Ca2GaGeN2 in P4mm was studied in r2SCAN+rVV10, where its net moment equals 0.00 μB per atom.
Within r2SCAN+rVV10, Tl3BiBr6 in P42/m is found to have a net moment of 0.00 μB per atom.
Within r2SCAN+rVV10, RaGa2Ge2 in I4/mmm is found to have a net moment of 0.00 μB per atom.
Within r2SCAN, CaCoSn3 in Pm-3m is found to have a net moment of 0.16 μB per atom.